Simulation summary

Sb<sub>4</sub>Te<sub>3</sub> (space group R-3m), pressurized to 1.5 GPa; rVV10 (remark: without LO-TO splitting); highest Γ-point phonon frequency 165 cm⁻¹
TaPd2Zn (space group P4/mmm); HISS; calculated E<sub>gap</sub> 0.00 eV